Ni2InAs (Pmn21) by LDA → density of states at the Fermi energy 0.329 states/eV per atom
hexagonal CoSb6Te2 (P-62m, #189), 1 GPa by LDA → density of states at the Fermi energy 0.631 states/eV per atom